{"compound": "aqueous [Ir(NH3)3(H2O)3] complex with a net charge of +4", "system": "geometry: octahedral, multiplicity: 2", "method": "B3LYP-D4/C-PCM with 12 explicit outer waters", "remark": "a ligand is largely a radical, so the oxidation state is only formal", "average Ir–NH3 bond length [angstrom]": 2.065, "⟨r(Ir–OH2)⟩ [angstrom]": 2.109, "count of donated hydrogen bonds to outer-sphere water": 8, "no. of H-bonds accepted from outer H₂O": 1}